PBEsol gives RaMg2SeS2 (Immm) a static dielectric constant ε0 of 15. r²SCAN gives NaBiHf2O6 (R3) (uniaxial strain ∥ [11-20]: +1%) a static dielectric constant ε0 of 32. PBEsol gives LiAg3TiSe3S (R3m) a static dielectric constant ε0 of 12. r²SCAN gives rocksalt calcium telluride (Fm-3m) (at 1.5 gigapascals) a static dielectric constant ε0 of 11. PBEsol gives YCd2SbO6 (R3) a static dielectric constant ε0 of 17. PBEsol predicts that Ba2SrO3 (Cmcm) (at 6 GPa) has a static dielectric constant ε0 of 17. PBEsol gives InBN2 (I-42d) a static dielectric constant ε0 of 14. PBEsol predicts that YMoN3 (Cmcm) (remark: doubtful) has a static dielectric constant ε0 of 24. r²SCAN predicts that NaInS2 (P-3m1) has a static dielectric constant ε0 of 13. r²SCAN gives Ruddlesden-Popper Ba2ZrO4 (I4/mmm) (-4.5% biaxial strain in the (001) plane, other dimensions held) a static dielectric constant ε0 of 24. PBEsol gives MgCu2SiTe4 (I-42m) (remark: doubtful) a static dielectric constant ε0 of 13. r²SCAN gives Li2ZnGeSe4 (I-42m) a static dielectric constant ε0 of 8. r2SCAN+D3(BJ)-ATM gives Ir4P4TeS3 (R3) a static dielectric constant ε0 of 17. PBEsol gives calcium metaniobate (C2/m) (+1% (001) biaxial strain, out-of-plane dimension fixed) a static dielectric constant ε0 of 17. When unstrained CaNb2O6 (Pbcn) is measured, the static permittivity is 22.8 (298 K, component 11, at 5-500 kHz). r²SCAN gives ZnAg2TiS4 (I-4) a static dielectric constant ε0 of 11. PBEsol predicts that SrGaPO (P3m1) has a static dielectric constant ε0 of 13.